DFT results

Crystal; Space group; Method; Result
TiMgF6; #225; PBEsol; "Voigt–Reuss–Hill shear modulus 41.12 GPa; Hill-averaged Young's modulus 105.5 GPa; elastic stiffness coefficient c11 198.1 GPa; elastic stiffness coefficient c12 22.14 GPa; elastic stiffness coefficient c44 23.33 GPa"
NaCdP; P4/nmm; PBEsol; "Voigt–Reuss–Hill shear modulus 20.69 GPa; Hill-averaged Young's modulus 53.29 GPa; elastic stiffness coefficient c11 90.20 GPa; elastic stiffness coefficient c12 14.14 GPa; elastic stiffness coefficient c13 23.69 GPa"
Ti3Pt3Ge2Si; P3m1; PET-OMat-S (machine-learned potential); "Voigt–Reuss–Hill shear modulus 59.51 GPa; Hill-averaged Young's modulus 158.7 GPa; elastic stiffness coefficient c11 251.2 GPa; elastic stiffness coefficient c12 120.1 GPa; elastic stiffness coefficient c13 105.9 GPa; elastic stiffness coefficient c33 264.5 GPa"
SnCu2MgSe4; #111; PET-OMat-S (machine-learned potential); "Voigt–Reuss–Hill shear modulus 20.34 GPa; Hill-averaged Young's modulus 54.05 GPa; elastic stiffness coefficient c11 69.14 GPa; elastic stiffness coefficient c12 45.57 GPa; elastic stiffness coefficient c13 43.64 GPa; elastic stiffness coefficient c33 68.79 GPa"